Simulation summary

We ran r2SCAN+U on Co2IrO4 (space group Imma) and found that its formation energy from the elements is -1.11 eV/atom. We ran r2SCAN+rVV10 on In2GeTe4 (space group P1) and found that its density is 5.78 g/cm³, its energy above the lowest-energy combination of other phases is 86 meV per atom and its cohesive energy is 3.01 eV/atom. When SnInLiP2S (space group Pca2_1) is calculated with DFT-r2SCAN, the magnetic moment is 0.00 μ_B/atom. We ran r2SCAN+rVV10 on FLiBe (space group R-3) and found that its formation energy from the elements is -3.35 eV/atom. In experiments on it, the formation enthalpy is -2272.7 kJ/mol, or -3.365 eV/atom (hexagonal, 298 K). We ran DFT-r2SCAN on the (221) surface of Co2MnSi (space group Cmcm) and found that its surface energy per unit area is 2.36 J m⁻². When ZnBe3Mn12Nb8 (011) (space group P2/m) (spin-restricted) is calculated with DFT-PBEsol, the surface energy per unit area is 3.09 J m⁻². We ran r2SCAN+rVV10 on MoNi2S5 (space group P2_1/m) and found that its maximum on-site magnetic moment is 0.75 μB, its saturation magnetization is 0.01 T and its absolute DOS spin polarization at EF is 51 %. We ran r2SCAN+rVV10 on Pt3CTe (space group P-3) and found that its magnetic moment is 0.00 μ_B/atom. When V2Nb3Ge (space group C2/c) is calculated with DFT-r2SCAN, the magnetic moment is 0.00 μ_B/atom. When CdSn2As2 (space group F222) is calculated with r2SCAN+rVV10, the formation energy from the elements is -0.12 eV/atom. We ran r2SCAN+U on FeCuBaF6 (space group P-1) (remark: the magnetic order is undecided) and found that its magnetic moment is 0.06 μ_B/atom. We ran DFT-r2SCAN on molybdenum(III) oxide (space group Pbcn) and found that its magnetic moment is 0.00 μ_B/atom.